Simulation summary

When ZnZr$_4$Sb [P4/mcc, No. 124] is calculated with PET-MAD-S 1.6 (machine-learned potential), the formation energy per atom is -0.43 eV per atom. We ran r²SCAN on Rb$_3$AsS$_4$ [I$\bar{4}$3m, No. 217] and found that its orientationally averaged effective hole mass (harmonic average) is 1.901 m_e. We ran HSE12 on the (010) surface of FeAuSb4 [P21/c] (12.8 Å film) (remark: doubtful: it includes the strain energy of another functional's geometry) and found that its γ$_{surf}$ is 0.13 J m-2. We ran PBEsol on Zn$_{12}$Mn [Im$\bar{3}$, No. 204] and found that its computed band gap is 0.00 eV. When neutral O in an interstitial position ($\mathrm{O_{i}}$) in Ir$_2$Fe [P2$_1$/m, No. 11] (Ir-rich limit, 24-atom supercell) is calculated with r²SCAN (remark: doubtful: it includes the strain energy of another functional's geometry), the defect formation energy is 1.94 eV. We ran PBEsol on Cu replacing Pt ($\mathrm{Cu_{Pt}}$) (12-fold site) in Pt$_2$Co [P$\bar{6}$2m, No. 189] (on 1 of 18 sublattice sites) and found that its density of electronic states g(E) within roughly 0.4 eV on either side of the Fermi level is 1.158 states/eV per atom, its net spin magnetisation per cell is 24.25 Bohr magnetons and its maximum spin magnetic moment on a single atom is 2.043 Bohr magnetons. We ran PBEsol on BaPd2InAl [P4/nmm] and found that its frequency of the lowest Γ-point optical mode (negative values denote imaginary frequencies) is 42.91 cm-1. We ran HSE06 on Nb replacing Ta ($\mathrm{Nb_{Ta}}$) (site 1 of 2) in PbTa$_3$S$_6$ [P6$_3$/mcm, No. 193] (on 1 of 12 sublattice sites) (remark: doubtful: it includes the strain energy of another functional's geometry) and found that its substitution energy is -0.12 eV. We ran SevenNet-0+D3(BJ) (machine-learned potential) on Hg3Zn2Te5 [R3m] and found that its formation energy per atom is -0.21 eV per atom. When Al$_2$PAs(11$\bar{2}$0) surface [P$\bar{6}$m2, No. 187] (thickness t = 9.1 Å) is calculated with PBEsol, the E$_{vac}$ − E$_{CBM}$ is 4.20 eV. We ran r2SCAN+SOC on CaBa(1 0 1) surface [P4/nmm, No. 129] (thickness t = 8.3 Å) and found that its WF is 2.56 eV. When neutral O in an interstitial position ($\mathrm{O_{i}}$) in GaZnIr$_2$ [P4/mmm, No. 123] (supercell of 32 atoms) is calculated with PBEsol, the density of electronic states g(E) within roughly 0.4 eV on either side of the Fermi level is 0.339 states/eV per atom. When YbCs$_2$Br$_4$ [I4/mmm, No. 139] is calculated with HSE06, the volume is 41.6 Å³/atom. We ran r²SCAN on Si$_3$CGe$_2$(11$\bar{2}$0) surface [P3m1, No. 156] (thickness t = 3.6 Å) and found that its ionisation energy is 5.15 eV. We ran rev-vdW-DF2 on Pb replacing Cu ($\mathrm{Pb_{Cu}}$) in CuKTe [P6$_3$/mmc, No. 194] (on 1 of 8 sublattice sites) (remark: doubtful: the moment doesn't fit the electron count, so bands are partly filled on this k-mesh) and found that its net spin magnetisation per cell is 0.659 Bohr magnetons and its maximum spin magnetic moment on a single atom is 0.238 Bohr magnetons. We ran r2SCAN+D4 on Cd replacing In ($\mathrm{Cd_{In}}$) (next to 2 As and 2 Sb) in Al$_3$In$_3$As$_4$Sb$_2$ [P2, No. 3] (on 1 of 6 sublattice sites) (remark: doubtful) and found that its substitution energy is 0.73 eV. When neutral F in an interstitial position ($\mathrm{F_{i}}$) in IrRuSrO$_6$ [P312, No. 149] (27-atom cell, chemical potentials of the pure elements) is calculated with PBEsol, the defect formation energy is -0.95 eV. We ran r2SCAN+D3(BJ) on a neutral vacancy on the Te sublattice ($\mathrm{V_{Te}}$) (site 1 of 5) in Bi$_3$SbSTe$_5$ [Cm, No. 8] (supercell of 30 atoms) and found that its computed largest spacing between adjacent energy levels near the Fermi level is 0.425 eV and its computed E$_{LUMO}$ − E$_{HOMO}$ is 0.425 eV. We ran r2SCAN+D3(BJ) on Sb replacing Se ($\mathrm{Sb_{Se}}$) (site 7 of 7) in VMo$_3$Se$_7$Te [P3m1, No. 156] (14.3% Sb substitution) and found that its density of electronic states g(E) within roughly 0.4 eV on either side of the Fermi level is 0.339 states/eV per atom, its spin polarisation of the electronic states near the Fermi level is -12.32 %, its net spin magnetisation per cell is 1.37 Bohr magnetons and its maximum spin magnetic moment on a single atom is 1.091 Bohr magnetons. When AlZr$_6$N(11$\bar{2}$0) surface [R$\bar{3}$, No. 148] (thickness t = 8.4 Å) is calculated with PET-OMAD-S (machine-learned potential), the γ$_{surf}$ is 1.78 J m-2. We ran r²SCAN on W$_2$P$_3$(1 0 0) surface [C2/m, No. 12] (thickness t = 10.4 Å) and found that its computed band gap is 0.00 eV. When CaSr$_4$Ba(1 1 0) surface [P4/mmm, No. 123] (thickness t = 10.0 Å) is calculated with r²SCAN (remark: doubtful: the cells may differ in a second way, such as a distortion that only some of them made, so their differences needn't come from the stated change), the nearest-neighbor distance averaged over all atoms is 4.001 Å, the slab thickness between the outermost nuclei is 7.066 Å and the shortest interatomic distance d$_{min}$ is 3.880 Å. We ran PBEsol on a neutral Te self-interstitial ($\mathrm{Te_{i}}$) in Sc$_2$TeSe [R$\bar{3}$m, No. 166] (supercell of 28 atoms) and found that its density of electronic states g(E) within roughly 0.4 eV on either side of the Fermi level is 0.598 states/eV per atom. We ran MACE-MPA-0 (machine-learned potential) on Cu$_3$YSr$_2$O$_6$ [P4/mmm, No. 123] (remark: without LO-TO splitting) and found that its highest Γ-point phonon frequency is 633 cm-1.